Calculated properties

formula & functional & result \\
\hline
tin atom replacing germanium at site 4 (atomic plane 3, 4 Si in the first coordination shell) in sample 2 of the junction between Si0.5Ge0.5 and amorphous Ni0.50(Si,Ge)0.50 & PET-MAD (a learned potential, unrelaxed) & E_seg relative to the bulk -0.168 eV \\
B-doped a-Ti0.50(Si,Ge)0.50/Si0.5Ge0.5 contact sample 6 (dopant on Si site 3, layer 1, coordination: 4 Ti + 2 Si) & r²SCAN (VASP, relaxed) & E_seg relative to the bulk 0.151 eV; electron barrier height shift 0.114 eV; excess volume introduced by the dopant -7.00 Å^3 \\
Si0.5Ge0.5 contacted by amorphous Ti0.33(Si,Ge)0.67 (sample 3) with P in place of Ge at site 3 of plane 2 (neighboring atoms: 1 Ge, 3 Si) & HSE06 + SOC & E_seg relative to the bulk -0.947 eV; electron barrier height shift -0.616 eV \\
sample 4 of the Si0.5Ge0.5/amorphous Ni0.50(Si,Ge)0.50 junction with Si replaced by P at site 4 of plane 2 (neighbour shell of 1 Ni, 2 Ge and 2 Si) & HSE06 (our DFT code, unrelaxed) & E_seg relative to the bulk -0.946 eV; electron barrier height shift -0.325 eV \\
Si0.5Ge0.5 contacted by amorphous Ti0.50(Si,Ge)0.50 (sample 9) with Ga in place of Ge at site 3 of plane 5 (neighboring atoms: 3 Ge, 1 Si) & HSE06 + SOC & E_seg relative to the bulk -0.49 eV; electron barrier height shift 1.06 eV \\
P-doped a-Ni0.50Si0.50/Si contact (sample 3, dopant on Si site 10 in the film, coordination 7 Ni + 2 Si) & HSE06 + SOC & E_seg relative to the bulk -0.184 eV; electron barrier height shift -0.0592 eV \\
Se for Si in the film (site 12, with 4 Ti and 1 Si as neighbours) at a contact of amorphous Ti0.50Si0.50 on Si, wide sample 5 & PET-MAD (a learned potential, unrelaxed) & E_seg relative to the bulk -1.69 eV \\
Si0.5Ge0.5 contacted by amorphous Ti0.50(Si,Ge)0.50 (sample 2) with As in place of Ge at site 4 of plane 4 (neighboring atoms: 3 Ge, 1 Si) & PET-MAD (a learned potential, unrelaxed) & E_seg relative to the bulk 0.0259 eV \\
selenium dopant replacing germanium at site 1 of atomic plane 4 (coordinated by 4 Ge) at the interface between germanium and amorphous Ti0.50Ge0.50, sample 1 & r²SCAN (VASP, relaxed) & E_seg relative to the bulk -0.241 eV; electron barrier height shift -0.807 eV; excess volume introduced by the dopant 8.20 Å^3 \\
boron dopant replacing silicon at site 2 of atomic plane 3 (coordinated by 4 Si) at the interface between silicon and amorphous Ti0.50Si0.50, sample 10 & HSE06 (our DFT code, unrelaxed) & E_seg relative to the bulk -0.591 eV; electron barrier height shift 0.729 eV \\
Sb for Si in plane 1 (site 3, with 4 Ti and 3 Si as neighbours) at a contact of amorphous Ti0.62Si0.38 on Si, sample 2 & r²SCAN (VASP, relaxed) & E_seg relative to the bulk -0.548 eV; electron barrier height shift -0.191 eV; excess volume introduced by the dopant 8.04 Å^3 \\
C for Si in the film (site 11, with 7 Ti and 2 Si as neighbours) at a contact of amorphous Ti0.50Si0.50 on Si, sample 7 & PET-MAD (a learned potential, unrelaxed) & E_seg relative to the bulk -0.646 eV \\
sample 3 of the a-Ti0.62(Si,Ge)0.38/Si0.5Ge0.5 contact stack with Se-for-Si substitution at film site 1 (next to 4 Ti and 3 Ge) & PET-MAD (a learned potential, unrelaxed) & E_seg relative to the bulk -1.69 eV \\
Al impurity with 2 titanium and 6 silicon neighbours in a cavity of the amorphous Ti0.50Si0.50 overlayer contacting the Si substrate (site 1 of wide sample 3) & PET-MAD (a learned potential, unrelaxed) & E_seg relative to the bulk 0.807 eV \\
substitutional P on Si site 8 of plane 5, with 4 Si nearest neighbors, in wide sample 1 of an amorphous Ti0.50Si0.50 contact to Si & r²SCAN (VASP, relaxed) & E_seg relative to the bulk -0.204 eV; electron barrier height shift -0.348 eV; excess volume introduced by the dopant -3.51 Å^3 \\
Ga-doped a-Ti0.50Si0.50/Si contact (sample 15, dopant on Si site 7 in the film, coordination 7 Ti + 1 Si) & r²SCAN (VASP, relaxed) & E_seg relative to the bulk -0.776 eV; electron barrier height shift 0.00451 eV; excess volume introduced by the dopant 1.65 Å^3 \\